Computed values

* tetragonal W₅Mn₃ in I4/mmm, #139, at the lattice parameters of Fe₅Mn₃: MACE-MPA-0 (machine-learned potential) elastic constant C44 208.5 GPa, Poisson's ratio (Voigt–Reuss–Hill average) 0.390, longitudinal sound speed in the polycrystalline material 6.684 km/s, polycrystalline transverse sound velocity 2.839 km/s, Debye temperature from elastic constants 427.4 K
* Pb3Mg2S4Se in R3m: MACE-MPA-0+D3(BJ) (machine-learned potential) elastic constant C44 43.49 GPa, Poisson's ratio (Voigt–Reuss–Hill average) 0.293, longitudinal sound speed in the polycrystalline material 3.953 km/s, polycrystalline transverse sound velocity 2.137 km/s, Debye temperature from elastic constants 250.0 K
* trigonal AgCuBrI in P3m1, #156: PET-OMat-S (machine-learned potential) elastic constant C44 7.56 GPa, Poisson's ratio (Voigt–Reuss–Hill average) 0.379, longitudinal sound speed in the polycrystalline material 2.943 km/s, polycrystalline transverse sound velocity 1.299 km/s, Debye temperature from elastic constants 141.6 K
* tetragonal MnNi₃Co₃Pt in P4mm, #99: PET-OMat-S (machine-learned potential) elastic constant C44 121.8 GPa, Poisson's ratio (Voigt–Reuss–Hill average) 0.271, longitudinal sound speed in the polycrystalline material 5.168 km/s, polycrystalline transverse sound velocity 2.895 km/s, Debye temperature from elastic constants 421.6 K
* MnCo4Fe4 in I4/mmm: MACE-MPA-0 (machine-learned potential) elastic constant C44 107.2 GPa, Poisson's ratio (Voigt–Reuss–Hill average) 0.319, longitudinal sound speed in the polycrystalline material 4.844 km/s, polycrystalline transverse sound velocity 2.496 km/s, Debye temperature from elastic constants 369.1 K
* Ga2AlAs2Sb in P3m1: GAM elastic constant C44 28.37 GPa, Poisson's ratio (Voigt–Reuss–Hill average) 0.218, theoretical Vickers hardness (Hv, empirical model) 5.017 GPa, longitudinal sound speed in the polycrystalline material 4.514 km/s, polycrystalline transverse sound velocity 2.711 km/s, Debye temperature from elastic constants 298.2 K
* rhombohedral LaYSbP in R3m, #160: PET-OMAD-S (machine-learned potential) elastic constant C44 52.48 GPa, Poisson's ratio (Voigt–Reuss–Hill average) 0.305, longitudinal sound speed in the polycrystalline material 4.336 km/s, polycrystalline transverse sound velocity 2.295 km/s, Debye temperature from elastic constants 252.7 K
* tetragonal Ba₂TaPt₄Si₃ in P4̄m2, #115: PET-OMat-S (machine-learned potential) elastic constant C44 44.72 GPa, Poisson's ratio (Voigt–Reuss–Hill average) 0.341, longitudinal sound speed in the polycrystalline material 3.565 km/s, polycrystalline transverse sound velocity 1.750 km/s, Debye temperature from elastic constants 213.8 K
* tetragonal Tl₂TeO₄ in I4/mmm, #139: SevenNet-0 (machine-learned potential) (remark: doubtful: it relaxed to a cell whose proportions differ from the given one's by over 8%) elastic constant C44 4.66 GPa, Poisson's ratio (Voigt–Reuss–Hill average) 0.212
* cubic Laves phase HfFe₂: PBEsol elastic constant C44 102.8 GPa, largest single-site spin moment (m_max) 1.773 Bohr magnetons, Poisson's ratio (Voigt–Reuss–Hill average) 0.294, longitudinal sound speed in the polycrystalline material 5.046 km/s, polycrystalline transverse sound velocity 2.727 km/s, Debye temperature from elastic constants 379.7 K
* rhombohedral Ir₂CuAl₄ in R3̄m, #166: PET-OMAD-S (machine-learned potential) elastic constant C44 35.20 GPa, Poisson's ratio (Voigt–Reuss–Hill average) 0.350, longitudinal sound speed in the polycrystalline material 5.008 km/s, polycrystalline transverse sound velocity 2.407 km/s, Debye temperature from elastic constants 330.0 K
* rhombohedral Ga₂Al₂As₃Sb in R3m, #160: GFN1-xTB (tight binding) elastic constant C44 20.31 GPa, Poisson's ratio (Voigt–Reuss–Hill average) 0.328, theoretical Vickers hardness (Hv, empirical model) 3.561 GPa, longitudinal sound speed in the polycrystalline material 4.436 km/s, polycrystalline transverse sound velocity 2.242 km/s, Debye temperature from elastic constants 259.8 K
* Ta2Ir5RuAl4 in I4/mmm: MACE-MPA-0 (machine-learned potential) elastic constant C44 131.5 GPa, Poisson's ratio (Voigt–Reuss–Hill average) 0.290, longitudinal sound speed in the polycrystalline material 5.422 km/s, polycrystalline transverse sound velocity 2.949 km/s, Debye temperature from elastic constants 401.9 K
* hexagonal RbAlAsH in P6₃mc, #186, at the lattice parameters of RbAlPH: PET-OMAD-S (machine-learned potential) elastic constant C44 27.24 GPa, Poisson's ratio (Voigt–Reuss–Hill average) 0.271, longitudinal sound speed in the polycrystalline material 4.702 km/s, polycrystalline transverse sound velocity 2.634 km/s, Debye temperature from elastic constants 315.1 K
* rhombohedral ZnGeO₃ in R32, #155: SevenNet-l3i5 (machine-learned potential) elastic constant C44 58.62 GPa, Poisson's ratio (Voigt–Reuss–Hill average) 0.351, longitudinal sound speed in the polycrystalline material 6.567 km/s, polycrystalline transverse sound velocity 3.147 km/s, Debye temperature from elastic constants 485.0 K
* CuAl3As2Te2 in P-4m2: PET-OMat-S (machine-learned potential) elastic constant C44 39.91 GPa, Poisson's ratio (Voigt–Reuss–Hill average) 0.276, longitudinal sound speed in the polycrystalline material 4.731 km/s, polycrystalline transverse sound velocity 2.634 km/s, Debye temperature from elastic constants 296.0 K